SnS-type PbGeSSe monolayer with an upper Ge–S sublayer and a lower Pb–Se sublayer, concerted switching of the whole cell at fixed lattice vectors, s the path length through all atomic coordinates by r2SCAN+rVV10 (remark: not checked against measurements) => energy change from the start of the path to s = 1.2 Å 117.0 meV per 4-atom cell, energy change from the start of the path to s = 1.36 Å 36.8 meV per 4-atom cell, energy change from the start of the path to s = 1.54 Å 0.0 meV per 4-atom cell